When cubic Au4In7Sn (P-43m, cubic) is calculated with DFT-PBEsol (remark: doubtful), the density of states within about 0.4 eV of the Fermi energy is 0.328 states/eV per atom.
We ran hybrid DFT (HSE06) on CrPdNi4 (F-43m) (remark: not the ground state) and found that its density of states within about 0.4 eV of the Fermi energy is 0.462 states/eV per atom, its spin polarization near the Fermi level is -36.62 % and its highest spin moment of any atom is 3.868 μ_B.
We ran AM05 on tetragonal Mn2B (dimanganese boride) (I4/mcm, tetragonal) and found that its density of states within about 0.4 eV of the Fermi energy is 0.952 states/eV per atom.
We ran r2SCAN+D3(BJ) on ZrReSn2S8 (C2/m) and found that its density of states within about 0.4 eV of the Fermi energy is 0.468 states/eV per atom.
We ran TM on HfMoZrCN2 (Cmcm) (at 16 GPa) and found that its density of states within about 0.4 eV of the Fermi energy is 0.508 states/eV per atom.
When orthorhombic Ta2Nb2Mo3Pt (Pmmm, orthorhombic) is calculated with r2SCAN+D3(BJ)-ATM, the density of states within about 0.4 eV of the Fermi energy is 0.618 states/eV per atom and the formation energy referenced to the Pmmm phases of Nb4Mo3Pt and Ta4Mo3Pt is 1.513 meV/atom.
When cubic Nb6IrPt (Pm-3, cubic) is calculated with hybrid DFT (HSE06), the density of states within about 0.4 eV of the Fermi energy is 0.647 states/eV per atom.
We ran DFT (LDA) on trigonal HfSSe (P3m1, trigonal) and found that its density of states within about 0.4 eV of the Fermi energy is 0.298 states/eV per atom.
We ran HSE06+D3(BJ) on monoclinic niobium(IV) telluride (C2/m, monoclinic) and found that its density of states within about 0.4 eV of the Fermi energy is 0.283 states/eV per atom.
When MnCdZnO3 (P-3m1) (on the lattice of MgCdZnO3) is calculated with PBEsol+SOC, the density of states within about 0.4 eV of the Fermi energy is 0.250 states/eV per atom, the highest spin moment of any atom is 4.372 μ_B and the maximum on-site orbital magnetic moment (absolute value) is 0.001 μ_B.
We ran DFT (r2SCAN) on tetragonal FeNi2MgN (P4/mmm, tetragonal) and found that its density of states within about 0.4 eV of the Fermi energy is 0.505 states/eV per atom, its spin polarization near the Fermi level is -29.91 %, its maximum phonon frequency at Γ (simulation cell) is 730.6 cm⁻¹ and its highest spin moment of any atom is 2.468 μ_B.
When trigonal Zr2TiRh9 (P-3m1, trigonal) is calculated with r2SCAN+SOC, the density of states within about 0.4 eV of the Fermi energy is 0.837 states/eV per atom.
When K4Cu3Ag (Pmm2) is calculated with DFT (r2SCAN), the density of states within about 0.4 eV of the Fermi energy is 0.361 states/eV per atom and the maximum phonon frequency at Γ (simulation cell) is 239.2 cm⁻¹.
When Nb2Ru (Fmmm) is calculated with hybrid DFT (HSE06), the density of states within about 0.4 eV of the Fermi energy is 0.613 states/eV per atom.
We ran DFT (r2SCAN) on SnSi4C (Cm) and found that its density of states within about 0.4 eV of the Fermi energy is 0.182 states/eV per atom and its maximum phonon frequency at Γ (simulation cell) is 722.2 cm⁻¹.
We ran DFT-PBEsol on orthorhombic LaIrGa3 (Fmm2, orthorhombic) and found that its density of states within about 0.4 eV of the Fermi energy is 0.560 states/eV per atom.